First-principles data

the gas-phase reaction e + TaO₂F → TaOF + O⁺ + 2e was studied in r2SCAN-D4//ωB97X-D3(BJ) (remark: not checked against measurements), where its thermodynamic energy threshold E_thr at 0 K equals 20.62 eV.